Computed values

| Formula | Symmetry | System | Functional | Remark | Result |
|---|---|---|---|---|---|
| SrCuO2 | Cmcm | (100) surface, 5.4 Å film | HISS | - | work function Φ 2.87 eV |
| InBi | Pmmn | (010) surface, 11.3 Å film | r2SCAN meta-GGA | doubtful | DOS within ~0.2 eV of EF 0.525 states/eV per atom |